[HSE] BaCl2, film, in (001) orientation,, film thickness ~9 Å: electron affinity χ = 1.28 eV